hydroxylated cubic bixbyite Y2O3(111) (3.1 bridging OH/nm²), surface Y atom (bonded to 5 O, and to N of the adsorbate; 1.1 Å below the adsorbate-free surface's top heavy atom) beside the adsorbed product of the step OH* + aniline → NHPh* + H2O, surface coverage 0.52 nm⁻² | PBEsol ΔSCF on r2SCAN+rVV10 geometries (remark: its lab check passed, but had no case like this; the product may have lower forms; less sure for a transition metal in a compound) | yttrium 3d5/2 core-electron binding energy shift (ΔCEBE) from the same level in the substrate: 0.30 eV